Formula	Space group	Case	Method	Remark	Result
SnGeSb4Te8	-	As_Te (site 1 of 4) in a sheet, site fraction 1/16	PBEsol	doubtful	substitution energy 0.88 eV
Sc3Al3N2O6	C2/m	neutral N vacancy, 28-atom cell	HSE06	-	computed widest gap near the Fermi level 0.737 eV; computed gap between filled and empty levels 0.707 eV; net spin moment of the cell 1 μB; largest spin moment on one atom 0.192 μB
Ru2PtNiAl4	P4mm	-	LDA	doubtful: it includes the strain energy of another functional's geometry	energy of formation -0.77 eV per atom
(11-20) rhombohedral AlB3N4 surface	R3m, #160	4.0 Å thick layer	PBEsol	-	electron affinity 4.61 eV
tetragonal Cs2SeF2Cl4	I4/mmm, #139	Br_Cl, site fraction 1/16	HSE06	-	lattice constant a 7.314 Å; lattice constant c 10.36 Å; mean distance from the doped site to its nearest neighbour 2.583 Å; change in volume per atom 0.861 %
orthorhombic MgSiN2	Pna21	F substituting for N (site 2 of 2), 1 in 16	PBEsol	-	substitution energy 0.96 eV
Hf2Pd3In	P-3m1	-	SevenNet-0 (machine-learned potential)	-	volume 18.4 Å³ per atom
orthorhombic MnSn2SbO8	Cmmm, #65	neutral Sb_Sn, supercell of 24 atoms	HSE06	-	density of states within about 0.4 eV of the Fermi level 0.063 states/eV per atom; spin polarisation near the Fermi level 97.12 %; net spin moment of the cell 8.997 μB; largest spin moment on one atom 4.034 μB
SnGe2SiSe8	P2	Cl substituting for Se (next to 1 Si and 1 Sn), 1 in 16	PBEsol	-	substitution energy -0.13 eV
Hf2ZrCoCu2Al3	Amm2	(110) surface, 3.7 Å film	PBEsol	-	surface energy 2.29 J/m²
Ti2Nb2In	-	(010) thin film, thickness t ≈ 11 Å (ordered-cell indices)	PBEsol	-	work function 4.24 eV
monoclinic PtSTe	C2/m, #12	neutral Pt_Te, supercell of 36 atoms	rVV10	-	density of states within about 0.4 eV of the Fermi level 0.301 states/eV per atom
(001) monoclinic V7W2Mo2 surface	C2/m, #12	5.7 Å thick layer	optPBE-vdW	-	density of states within about 0.2 eV of the Fermi level 1.106 states/eV per atom
trigonal Mo3SnS6Se2	P3m1, #156	neutral V_S (site 6 of 6), supercell of 36 atoms	rVV10	-	density of states within about 0.4 eV of the Fermi level 0.168 states/eV per atom
(110) tetragonal NbRuCu surface	I4mm, #107	9.1 Å thick layer	HSE06	-	density of states within about 0.2 eV of the Fermi level 0.479 states/eV per atom
NbV4Fe5	P4/mmm	Ru substituting for Fe (14-fold site), 1 in 20	PBEsol	-	density of states within about 0.4 eV of the Fermi level 1.095 states/eV per atom; spin polarisation near the Fermi level 25.52 %; net spin moment of the cell 6.117 μB; largest spin moment on one atom 1.020 μB